Simulation summary

InSiS3 (space group P-31m), -0.5% biaxial strain in the (0001) plane by r²SCAN+D4 => energy relative to the unstrained cell 0.568 meV/atom, mean in-plane stress, positive in tension -0.833 GPa
trigonal CsCdTlCl$_6$ (space group P312, trigonal), (0001)-plane biaxial strain: +0.75% by rev-vdW-DF2 => energy relative to the unstrained cell 0.399 meV/atom, mean in-plane stress, positive in tension 0.190 GPa
cubic La$_6$LuScO$_2$ (space group Fm$\bar{3}$m, cubic), (001)-plane biaxial strain: -1% by MACE-MPA-0 (machine-learned potential) => energy relative to the unstrained cell 1.372 meV/atom, mean in-plane stress, positive in tension -0.814 GPa
rhombohedral SrMgSe$_2$ (space group R$\bar{3}$m, rhombohedral), +1.5% equibiaxial strain in (0001), other strain components zero by PBEsol => energy relative to the unstrained cell 4.046 meV/atom, mean in-plane stress, positive in tension 1.756 GPa
trigonal ordered Cd$_{0.2}$Zn$_{0.8}$Te (space group P3m1, trigonal), +2% equibiaxial strain in (0001), other strain components zero by PBEsol => energy relative to the unstrained cell 7.700 meV/atom, mean in-plane stress, positive in tension 2.026 GPa
cubic ZrCu$_2$Ga (space group Fm$\bar{3}$m, cubic), -0.75% axial strain in the [111] direction by SevenNet-0 (machine-learned potential) => energy relative to the unstrained cell -0.001 meV/atom, uniaxial stress, positive in tension 0.005 GPa
gamma-GaSe (space group R3m), +0.8% uniaxial strain along [11-20] by rVV10 => energy relative to the unstrained cell 0.385 meV/atom, uniaxial stress, positive in tension 0.596 GPa
monoclinic K$_2$GeBr$_4$ (space group C2/m, monoclinic), (001)-plane biaxial strain: -1% by r2SCAN => energy relative to the unstrained cell 0.645 meV/atom, mean in-plane stress, positive in tension -0.328 GPa